Simulation summary

1. rhombohedral CoNiSi₃V [R3m, no. 160]: DFT-PBEsol elastic modulus C33 350.7 GPa, elastic modulus C44 83.92 GPa
2. hexagonal B₄LaLuRh₆ [P6/mmm, no. 191]: DFT-PBE elastic modulus C33 311.3 GPa, elastic modulus C44 93.03 GPa, max. Γ phonon freq. (computed cell) 641.6 cm^-1, energy relative to the composition-weighted average of LaRh₃B₂ and LuRh₃B₂ in their P6/mmm forms 7.915 meV atom⁻¹, ν (Hill average) 0.281, aggregate compressional wave velocity V_P 5.883 km s⁻¹
3. rhombohedral GeMg₄O₁₂SiTi₂ [R3, no. 146]: DFT-PBE elastic modulus C33 273.9 GPa, elastic modulus C44 75.29 GPa, max. Γ phonon freq. (computed cell) 757.4 cm^-1